With HSEsol, we obtain for MnCo₂Ga₃ [P4/mmm] (remark: doubtful: the cell isn't fully relaxed) a calculated band gap Eg of 0.0 eV.